{"formula": "α-cristobalite SiO2(101) with 4.9 single silanols per nm²", "case": "reaction O-V(C5H5)* + H2O → O-V(OH)* + CpH (co-reactant's ligand exchange; following O-H* + VCp2 → O-V(C5H5)* + CpH; the grafted V is bonded to one O and one OH of the surface), 1.63 nm² cell", "xc": "transition-state theory on RPBE//r2SCAN+rVV10", "remark": "r2SCAN+rVV10 missed its lab check on barriers; a lower path may exist", "log10 k_ads→TS (k in s⁻¹) at 300 °C": 2.3, "log10 k_ads→TS (k in s⁻¹) at 400 °C": 3.8}
{"formula": "a shorted capacitor of polar (Pca21) Hf0.5Zr0.5O2 (001) between Mo(110) electrodes", "case": "8 cation planes thick, ordered alloy, bcc Mo strained to fit the film, abrupt single-domain model, polarization counted from cubic fluorite, with Ti in place of the metal of the electrode's first plane at its top interface, at the bottom electrode", "xc": "r2SCAN+rVV10", "remark": "this method missed its lab check; a band edge is near the Fermi level in r2SCAN+rVV10, so carriers may spill into the film; includes any change in the interface's bonding", "effective screening length λ [Å]": -0.015}
{"formula": "Zr", "sg": "P63/mmc", "case": "Hf on Zr's site", "xc": "r²SCAN", "remark": "not checked against measurements", "dissolution energy of Hf, referenced to bulk Hf [eV]": 0.01}
{"formula": "single Nb adatom at an A step (with a square microfacet) of Pt(111)", "xc": "transition-state theory on PBEsol", "remark": "the same calculation in r2SCAN+rVV10 missed its lab check on barriers; the adatom is metastable, as it's lower once it enters or rearranges the surface; the prefactor is assumed, and may be tenfold off; only a scale, as the barrier is under 3 kT", "step-down rate per path via exchange with a step-edge atom at 25 °C [s⁻¹]": 7.9e+11, "step-down rate per path via exchange with a step-edge atom at 100 °C [s⁻¹]": 1.1e+12, "step-down rate per path via exchange with a step-edge atom at 250 °C [s⁻¹]": 1.6e+12, "step-down rate per path via exchange with a step-edge atom at 400 °C [s⁻¹]": 1.9e+12}
{"formula": "gas-phase dissociation CoEt(CO)4 → CoEt(CO)3 + CO", "xc": "ωB97M-V//ωB97X-D3(BJ)", "remark": "not checked against measurements", "BDE(0 K) [eV]": 0.85}
{"formula": "SiH2Cl–H bond-breaking step SiH3Cl* → SiH2Cl* + H* on Si-terminated CoSi2(111) with 1.8 PF3 nm⁻² preadsorbed", "case": "surface cell area 1.12 nm²", "xc": "optB88-vdW//rev-vdW-DF2", "remark": "the same calculation in rev-vdW-DF2 missed its lab check on clean surfaces' barriers; the saddle is mainly another motion than the bond's breaking; DFT didn't follow the whole path", "activation barrier relative to the adsorbed reactant [eV]": 0.65, "reverse reaction barrier with respect to separately adsorbed products [eV]": 1.32}
{"formula": "gas-phase addition Mo((CH3)3CN)2Cl2 + Si2H6 → Mo(SiH3NC(CH3)3)((CH3)3CN)(SiH3)Cl2", "xc": "ωB97M-V//ωB97X-D3(BJ)", "Eckart transmission coefficient for the highest-energy transition state at 100 °C": 1.1, "Eckart transmission coefficient for the highest-energy transition state at 200 °C": 1, "Eckart transmission coefficient for the highest-energy transition state at 300 °C": 1, "Eckart transmission coefficient for the highest-energy transition state at 400 °C": 1}
{"formula": "SiH2(NEt2)2 adsorbed on bare Ta(110)", "case": "coverage 0.81 per nm², reacted: split into SiC8H21N2 (on Ta) and H (on Ta), 1 Si-H bond opened", "xc": "rev-vdW-DF2", "remark": "the same calculation in r2SCAN+rVV10 missed its lab check; other products may be lower", "reactive adsorption energy from the gas (negative if exothermic) [eV]": -3.47}